Calculated properties

| Crystal | Symmetry | System | experimental value | Method | Electron affinity (EA) [eV] |
|---|---|---|---|---|---|
| 2H-zinc selenide | - | (10-10) facet, film thickness 3.5 Å | ZnSe (F-43m): electron affinity = 4.09 eV (approximate value) | HSE06@PBE | 3.12 |
| cadmium chloride | R-3m | free-standing 2D crystal, 2-layer-thick film | - | PBE | 4.25 |
| In2NP | P3m1 | (11-20) facet, film thickness 3.8 Å | - | PBE+D3(BJ) | 3.73 |
| WMoSe4 | Pmma | sheet, 1 layer | - | rVV10 | 3.93 |